WTc3AlB4 (space group Imm2, #44) by r2SCAN meta-GGA → density 9.81 g/cm³, energy above competing phases 46 meV/atom, cohesive energy 6.55 eV/atom, states at Fermi level 0.36 per eV per atom
MgIn2Te4 (space group Pmn21, #31) by r2SCAN+rVV10 → density 5.16 g/cm³, cohesive energy 3.05 eV/atom [observed: MgIn2Te4 (β-Cu2HgI4 type, I-42m): density = 5.39 g/cm³]